Calculated properties

1. hexagonal PdTe(10-10), 10.8-Å-thick slab: LDA work function 4.91 eV